The band of the Si-O stretch of OH bonded to Hf and Si (one mode per cell) at the reacting site before the step O-HfCl2(OH)* + H2O → O-HfCl(OH)2* + HCl (earlier: HfCl4 binds at O-H and loses Cl as HCl, then H2O replaces the grafted group's Cl with OH, releasing HCl) on α-cristobalite SiO2(101) with 4.9 single silanols per nm² (1.6 nm² cell) was studied in r2SCAN+rVV10 (remark: such values missed their lab check in r2SCAN+rVV10), where its harmonic vibrational frequency equals 835 cm-1.